Simulation summary

When a (100)-oriented surface of NbRuO<sub>4</sub> (No. 14) is calculated with r2SCAN, the surface energy γ is 1.34 J/m².

We ran r2SCAN+rVV10 on In<sub>2</sub>NaKTe<sub>4</sub> (No. 124) and found that its D<sub>calc</sub> is 5.16 g/cm³ and its cohesive energy of the solid is 2.98 eV/atom.

We ran RPBE on the (0001) surface of Zr9In4C6 (R-3m) (slab: large) and found that its RPBE adsorption energy of H is 0.39 eV, its RPBE adsorption energy of O is 0.44 eV and its difference in energy of adsorption (H minus O) at the GGA-RPBE level is -0.04 eV.

We ran HSE06+D3 on HgI<sub>2</sub> (No. 72) and found that its net magnetization is 0.00 μ_B/atom.